PET-OMat-S (machine-learned potential) predicts that gallium aluminum phosphide (Ga$_{4}$AlP$_{5}$) (space group Imm2) has a mean atomic volume of 20.9 Å^3/atom.
When HfO2 (monoclinic, P21/c) at ambient pressure is measured, the thermal conductivity is 1.14 W/(m K). PET-MAD-S 1.6 (machine-learned potential) gives monoclinic hafnium oxide (at 2 GPa) a directionally averaged lattice thermal conductivity κ$_{L}$ at 300 K of 13.26 W/(m K) and an average lattice thermal conductivity of the isotopically pure crystal at 300 K of 13.32 W/(m K).
MACE-MPA-0+D3(BJ) (machine-learned potential) gives strontium calcium cadmium sulfide (SrCaCdS$_{3}$) (space group C2/c) a formation energy of -1.73 eV atom⁻¹.
TASK gives Pt2 S3 Se3 V1 (space group P3m1) an average DOS within approximately ±0.2 eV of the Fermi level of 0.292 states/eV per atom, a spin polarization near E$_{F}$ of 62.22 % and a largest atomic spin magnetic moment of 1.857 μB.